{"formula": "BiF3", "sg": "Pnma", "xc": "r2SCAN meta-GGA", "electron effective mass me* along the c direction [m₀]": 2.0, "electron effective mass along a [m₀]": 3.1, "electron effective mass along the b axis [m₀]": 5.5}
{"formula": "AgGaTeSe", "sg": "Cc", "xc": "r2SCAN+rVV10", "effective mass of electrons at an angle of 7° to the normal of the ab plane [m₀]": 0.089, "electron effective mass along the b axis [m₀]": 0.11, "effective mass of electrons at an angle of 7° to the crystallographic a axis [m₀]": 0.11}
{"formula": "EuZnAsF", "sg": "P4/nmm, No. 129", "xc": "r2SCAN meta-GGA", "electron effective mass in the ab plane [m₀]": 0.40, "electron effective mass me* along the c direction [m₀]": 2.6}
{"formula": "Na₂GaRhO₄", "sg": "P2/m, No. 10", "xc": "r2SCAN meta-GGA", "electron effective mass along a [m₀]": 0.51, "electron effective mass along the b axis [m₀]": 1.0, "effective electron mass along c* [m₀]": 1.4}